Computed values

HSE06@PBE run on chalcopyrite ZnSnP2 (space group I-42d), (110) surface, 6.0 Å film finished: calculated minimum direct band gap = 1.022 eV [lab value: bulk ZnSnP2 (I-42d): band gap = 1.66 eV (298 K, direct)]